Simulation summary

* OH/H-terminated Si(100)-(2×1) (one of each per dimer, all OH on the same side of the dimer row), bis(ethylcyclopentadienyl)ruthenium adsorbed on a full inhibitor layer of (dimethylamino)trimethylsilane (bound by SiMe3(NMe2) + H* → SiC3H9* + C2H7N; 3.4 per nm²), less one molecule per cell,, in-plane cell area 1.18 nm²: transition-state theory on HSE06-D3(BJ)//r2SCAN+rVV10 (remark: not checked against measurements; with estimated vibrations) Arrhenius activation energy of molecular desorption at 250 °C 0.89 eV, log10 of the rate coefficient for molecular desorption in s⁻¹ at 150 °C 7.6, log10 of the rate coefficient for molecular desorption in s⁻¹ at 250 °C 9.7, log10 of the rate coefficient for molecular desorption in s⁻¹ at 350 °C 11.0
* bare ruthenium(0001), Hf(NO3)4 adsorbed on a full inhibitor layer of acetic acid (bound by AcOH → C2H3O2* + ½ H2; 7.6 per nm²), in-plane cell area 1.57 nm²: transition-state theory on optB88-vdW//r2SCAN+rVV10 (remark: not checked against measurements; the adsorbed precursor is ionized, so this holds only at about one per cell; with estimated vibrations) Arrhenius activation energy of molecular desorption at 250 °C 0.96 eV, log10 of the rate coefficient for molecular desorption in s⁻¹ at 150 °C 6.2, log10 of the rate coefficient for molecular desorption in s⁻¹ at 250 °C 8.4, log10 of the rate coefficient for molecular desorption in s⁻¹ at 350 °C 9.9
* amorphous SiO<sub>2</sub> film surface with an areal OH density of 4.1/nm², acetylacetone (enol) adsorbed, in-plane cell area 1.45 nm²: transition-state theory on r2SCAN+rVV10 (remark: not checked against measurements; one patch of a glass that a learned potential made; the slab has a lower form) Arrhenius activation energy of molecular desorption at 250 °C 1.06 eV, log10 of the prefactor of molecular desorption in s⁻¹ at 250 °C 18.1, log10 of the rate coefficient for molecular desorption in s⁻¹ at 150 °C 5.5, log10 of the rate coefficient for molecular desorption in s⁻¹ at 250 °C 7.9, log10 of the rate coefficient for molecular desorption in s⁻¹ at 350 °C 9.5, log10 of the rate coefficient for molecular desorption in s⁻¹ at 450 °C 10.7
* amorphous HfO2 with 6.7 OH per nm², dimethylbis(methylcyclopentadienyl)hafnium adsorbed on a full inhibitor layer of acetic acid (bound by AcOH + OH* → C2H3O2* + H2O; 6.7 per nm²), less one molecule per cell,, 1.19 nm² cell: transition-state theory on r2SCAN+rVV10 (remark: not checked against measurements; one patch of a glass that a learned potential made; with estimated vibrations) Arrhenius activation energy of molecular desorption at 250 °C 0.69 eV, log10 of the prefactor of molecular desorption in s⁻¹ at 250 °C 18.4, log10 of the rate coefficient for molecular desorption in s⁻¹ at 150 °C 10.1, log10 of the rate coefficient for molecular desorption in s⁻¹ at 250 °C 11.7, log10 of the rate coefficient for molecular desorption in s⁻¹ at 350 °C 12.8
* amorphous WO3 with 4.1 OH per nm² (a model of tungsten's native oxide), bis(acetylacetonato)dioxomolybdenum adsorbed, 1.46 nm² cell: transition-state theory on optB88-vdW//r2SCAN+rVV10 (remark: not checked against measurements; one patch of a glass that a learned potential made) Arrhenius activation energy of molecular desorption at 250 °C 1.59 eV, log10 of the rate coefficient for molecular desorption in s⁻¹ at 150 °C 0.7, log10 of the rate coefficient for molecular desorption in s⁻¹ at 250 °C 4.4, log10 of the rate coefficient for molecular desorption in s⁻¹ at 350 °C 6.8, log10 of the rate coefficient for molecular desorption in s⁻¹ at 450 °C 8.5
* wurtzite-phase ZnO(0001) hydroxylated to a coverage of 5.6 bridge-bonded OH per nm², butanethiol adsorbed, in-plane cell area 1.08 nm²: transition-state theory on HSE06-D3(BJ)//r2SCAN+rVV10 (remark: not checked against measurements; includes a rearrangement of the surface; the polar slab has an unscreened field) Arrhenius activation energy of molecular desorption at 250 °C 0.80 eV, log10 of the rate coefficient for molecular desorption in s⁻¹ at 150 °C 7.7, log10 of the rate coefficient for molecular desorption in s⁻¹ at 250 °C 9.6, log10 of the rate coefficient for molecular desorption in s⁻¹ at 350 °C 10.8, log10 of the rate coefficient for molecular desorption in s⁻¹ at 450 °C 11.7
* bare tungsten(110), (cyclopentadienyl)tris(dimethylamido)hafnium adsorbed on a full inhibitor layer of butanal (bound by butanal → C4H7O* + ½ H2; 4.0 per nm²), less one molecule per cell,, in-plane cell area 1.48 nm²: transition-state theory on optB88-vdW//r2SCAN+rVV10 (remark: not checked against measurements; with estimated vibrations) Arrhenius activation energy of molecular desorption at 250 °C 1.03 eV, log10 of the rate coefficient for molecular desorption in s⁻¹ at 150 °C 6.8, log10 of the rate coefficient for molecular desorption in s⁻¹ at 250 °C 9.2, log10 of the rate coefficient for molecular desorption in s⁻¹ at 350 °C 10.7
* AlN(0001) slab in which three of every four top aluminum atoms carry NH<sub>2</sub> and the fourth carries NH<sub>3</sub>, tricarbonyl(cycloheptatriene)molybdenum adsorbed, in-plane cell area 1.00 nm²: transition-state theory on r2SCAN+rVV10 (remark: not checked against measurements; the polar slab has an unscreened field) Arrhenius activation energy of molecular desorption at 250 °C 0.61 eV, log10 of the prefactor of molecular desorption in s⁻¹ at 250 °C 17.7, log10 of the rate coefficient for molecular desorption in s⁻¹ at 150 °C 10.4, log10 of the rate coefficient for molecular desorption in s⁻¹ at 250 °C 11.8, log10 of the rate coefficient for molecular desorption in s⁻¹ at 350 °C 12.8